{"formula": "CaO", "sg": "#194", "xc": "hybrid DFT (HSE06)", "formation energy [eV per atom]": -2.91, "measured": "CaO (cubic, Fm-3m): formation enthalpy -634.9 kJ/mol (298 K)"}
{"formula": "SrCaMgTeO6", "sg": "Pc", "xc": "DFT (r2SCAN)", "formation energy [eV per atom]": -2.54}
{"formula": "Hf6CeN9", "sg": "#148", "case": "(0001) facet", "xc": "DFT (PBEsol)", "work function [eV]": 1.87}
{"formula": "YbBaS2", "sg": "#166", "xc": "r2SCAN+rVV10", "density [g/cm³]": 5.91, "energy above competing phases [meV/atom]": 57, "cohesive energy [eV/atom]": 5.08}
{"formula": "FeKP2O7", "sg": "#14", "xc": "r2SCAN+U", "energy of a vacancy of O in a face [eV]": 3.96}
{"formula": "RbPb2BiSe4", "sg": "R-3m", "case": "neutral Pb vacancy, Pb-rich", "xc": "r2SCAN+rVV10", "formation energy [eV]": 3.16}
{"formula": "TbMgPd", "sg": "P-62m", "case": "(21-30) surface", "xc": "DFT (r2SCAN)", "surface energy [J/m²]": 1.13}
{"formula": "WSiO5", "sg": "C2/c", "xc": "DFT (r2SCAN)", "shear modulus [GPa]": 61, "Young's modulus [GPa]": 148}
{"formula": "NiPb15S32", "sg": "#79", "case": "(112) facet, non-spin-polarized", "xc": "DFT (r2SCAN)", "remark": "may be polar", "surface energy [J/m²]": 0.34}
{"formula": "AlRhLu", "sg": "#62", "case": "(101) facet", "xc": "RPBE", "adsorption energy of whole N2 in RPBE [eV]": -0.22}
{"formula": "Al2MgSiP4", "sg": "#121", "xc": "derived from HSE06, and from the study of doping limits (r2SCAN, against HSE06's band edges)", "span between the two doping limits [eV]": 1.02}
{"formula": "HgCaCs2F6", "sg": "#146", "xc": "DFT (r2SCAN)", "density [g/cm³]": 4.85, "energy above competing phases [meV/atom]": 72, "cohesive energy [eV/atom]": 3.82}
{"formula": "ordered Sr0.5Ca0.5Cu2", "sg": "#71", "xc": "DFT (r2SCAN)", "theoretical band gap [eV]": 0.00}
{"formula": "BiSrTlTeO6", "sg": "#216", "xc": "r2SCAN+rVV10", "net magnetic moment [μB per atom]": 0.00}
{"formula": "CaPd9Hg2", "sg": "R-3m", "case": "(10-11) surface", "xc": "DFT (r2SCAN)", "surface energy [J/m²]": 1.16}
{"formula": "Tm2BaO4", "sg": "#63", "case": "interstitial H atom (H(i))", "xc": "the study of a defect in DD-RSH-CAM (with r2SCAN's lattice and size correction)", "remark": "4f levels left out", "defect's donor level by DD-RSH-CAM, below the conduction-band bottom [eV]": 0.94, "defect's acceptor level by DD-RSH-CAM, above the valence-band top [eV]": 4.83, "defect's deepest level by DD-RSH-CAM, from the nearer band edge [eV]": 0.94, "formation energy of interstitial H⁺ at the valence-band top, from H2 gas, by DD-RSH-CAM [eV]": -3.57}
{"formula": "Co8FeTa3", "sg": "#12", "xc": "DFT (r2SCAN)", "shear modulus [GPa]": 87, "Young's modulus [GPa]": 234}
{"formula": "Ga2Co", "sg": "#123", "xc": "r2SCAN+rVV10", "formation energy [eV per atom]": -0.21}
{"formula": "Ca7Pb2Ge7F48", "sg": "P1", "xc": "DFT (r2SCAN)", "bulk modulus [GPa]": 13}
{"formula": "Cs2Se2", "sg": "Immm", "xc": "r2SCAN+rVV10", "density [g/cm³]": 3.74, "cohesive energy [eV/atom]": 2.88}
{"formula": "In5NaSe8", "sg": "#216", "xc": "r2SCAN+rVV10", "density [g/cm³]": 5.45, "energy above competing phases [meV/atom]": 28, "cohesive energy [eV/atom]": 3.31}
{"formula": "NiCd2Mg5O8", "sg": "#123", "xc": "r2SCAN+U", "volume [Å³ per atom]": 10.5}
{"formula": "MoO2H", "sg": "#87", "xc": "r2SCAN+U", "bulk modulus [GPa]": 58}
{"formula": "YPa3Pt4", "sg": "P-1", "xc": "DFT (r2SCAN)", "shear modulus [GPa]": 38, "Young's modulus [GPa]": 104}
{"formula": "Ta24HgBa5O66", "sg": "#150", "xc": "DFT (r2SCAN)", "net magnetic moment [μB per atom]": 0.00}
{"formula": "GaPd2O6", "sg": "#136", "xc": "DFT (r2SCAN)", "largest atomic moment [μB]": 0.15, "magnetisation [T]": 0.12, "size of the spin polarisation at Fermi level [%]": 84, "lead of parallel spins over the best other order [meV per magnetic atom]": 13}
{"formula": "ZnY18Ca12Ge18", "sg": "#166", "xc": "DFT (r2SCAN)", "density [g/cm³]": 4.57, "energy above competing phases [meV/atom]": 36, "cohesive energy [eV/atom]": 4.31, "states at Fermi level [per eV per atom]": 0.10}
{"formula": "Al2Ta2GeSi", "sg": "#38", "xc": "DFT (r2SCAN)", "shear modulus [GPa]": 100, "Young's modulus [GPa]": 249}
{"formula": "CuYSb", "sg": "#194", "case": "elements: metals", "xc": "DFT (r2SCAN)", "remark": "another defect is cheaper", "energy of the cheapest swap of two unlike atoms [eV]": 3.24}
{"formula": "Y4AlO10As", "sg": "#9", "xc": "r2SCAN0", "volume [Å³ per atom]": 13.8}
{"formula": "Mg9Zn2O11HF", "sg": "#166", "xc": "r2SCAN+rVV10", "net magnetic moment [μB per atom]": 0.00}
{"formula": "GaAg3Na12Cl16", "sg": "#229", "xc": "r2SCAN+rVV10", "volume [Å³ per atom]": 21.8}